Computed values

an O vacancy near the interface of SiO2 on Si0.5Ge0.5(001) strained to Si, 0.9 Å into the Si0.5Ge0.5 from interface 1, total charge 0, reaction: Si-Si + HF → Si-F + H-Si by RPBE (remark: one path at one site in one model; not checked against measurements) → energy of the transition state relative to the neutral site alone and HF in the gas 1.26 eV, energy of the final state relative to the neutral site alone and HF in the gas -0.78 eV